First-principles data

crystal & space group & case & functional & remark & formation energy [eV] \\
\hline
tetragonal hafnium oxide & - & neutral native hafnium interstitial, in-plane strain: -3% biaxial, plane: (001), cell size: 24 atoms, μ_O at the O-rich limit & optB86b-vdW & doubtful: it includes the strain energy of another functional's geometry & 17.14 \\
ZnH$_{2}$O$_{2}$ & - & neutral oxygen vacancy defect in a sheet, vs. pure elements, 35 atoms/cell & r2SCAN & doubtful: it includes the strain energy of another functional's geometry & 3.69 \\
rock-salt InN & Fm-3m & neutral N vacancy, 32-atom cell, N-rich & PBE & - & 0.97 \\
CoAl$_{2}$O$_{4}$ (cobalt aluminate) & Fd-3m & neutral cobalt vacancy defect, vs. pure elements, 56 atoms/cell & r2SCAN & - & 3.60 \\
GeBiSbTe4 & R3m & neutral Te_Sb, supercell size: 28 atoms, reference: pure elements & rev-vdW-DF2 & - & 0.89 \\
NiCoSi$_{4}$ & R-3m & neutral cobalt vacancy defect, vs. pure elements, 24 atoms/cell & SevenNet-l3i5 (machine-learned potential) & - & 2.10 \\
PbGe & F-43m & neutral lead vacancy defect, Ge-rich environment, 32 atoms per supercell & PET-MAD-S 1.6 (machine-learned potential) & - & 2.88 \\
GaInSe$_{2}$ & P-6m2 & neutral selenium vacancy defect (next to 3 In), vs. pure elements, 32 atoms/cell & PET-OMat-S+D3(BJ) (machine-learned potential) & - & 2.04 \\
Y2Ga2AlInN6 & P1 & neutral N vacancy (site 6 of 6), 36-atom cell, from the pure elements & r2SCAN & doubtful: it includes the strain energy of another functional's geometry & 3.07 \\
CoFe$_{3}$B$_{2}$ & Fmm2 & neutral iron on the cobalt site, biaxially strained by +1.6% in the (010) plane (tetragonal {110}), cell of 24 atoms, relative to the elemental phases & r²SCAN+rVV10 & doubtful: it includes the strain energy of another functional's geometry & 0.07 \\
TiN (titanium nitride) & P6$_{3}$/mmc & neutral titanium vacancy defect, N-rich environment, 36 atoms per supercell & PBEsol & - & 1.07 \\
Al$_{2}$GaIn$_{2}$P$_{5}$ & I-4m2 & neutral phosphorus vacancy defect (next to 4 Al), vs. pure elements, 30 atoms/cell & PBEsol & - & 4.16 \\